{"compound": "V2Sn", "space_group": "I4/mmm", "system": "(110) slab, 9.1 Å slab", "method": "PET-OMat-S (machine-learned potential)", "surface energy σ [J m⁻²]": 1.3}
{"compound": "Cr5Ir", "space_group": "P4/mmm", "system": "(110) slab, 6.0 Å slab", "method": "optB88-vdW", "remark": "doubtful: it includes the strain energy of another functional's geometry", "surface energy σ [J m⁻²]": 3.1}